At the PET-MAD-S 1.6 (machine-learned potential) level, InPd (#221) shows a V/N of 17.6 Å^3/atom. At the HSE06 level, LaNaTe$_{2}$ (#166) shows a V/N of 34.8 Å^3/atom. At the PET-OMat-S (machine-learned potential) level, GaB3As2PSb (Cm) shows a V/N of 16.7 Å^3/atom. According to LDA, aluminium monotelluride (AlTe) (#160) (at 6 GPa) has a V/N of 26.0 Å^3/atom.